First-principles data

| compound | space group | method | remark | hole mass (harmonic mean over directions) [m_e] |
|---|---|---|---|---|
| ScBrI2 | #8 | LDA | doubtful | 1.703 |